First-principles data

Compound & Case & Theory & Remark & Shortest Mo–Mo bond length [Å] & max. Mo-Mo bond distance [Å] & Distance from Mo to the nearest O atom of the adsorbate [Å] & Longest Mo–O bond length to the adsorbate [Å] \\
\hline
adsorbate-free Mo (110) facet & surface Mo atom (bonded to 10 Mo, and to 3 O of the adsorbate; 0.1 Å below the adsorbate-free surface's top heavy atom) beside intact adsorbed RuO4, coverage 0.89 per nm² & r2SCAN+rVV10 & partly dissociated, with a bond stretched by over 18%; at best metastable, as a reacted form is lower & 2.64 & 3.07 & 2.08 & 2.14 \\